When BaLa4FeCu4O13 (P4/m) is calculated with HSEsol, the largest single-site spin moment (m_max) is 4.029 μ_B.

When Te substituting for Br (Te(Br)) in RbCaBrI2 (P21/m) (1/6 substitution) is calculated with r2SCAN (remark: doubtful: the result may have an error that comes from the set-up or the analysis), the largest single-site spin moment (m_max) is 0.609 μ_B.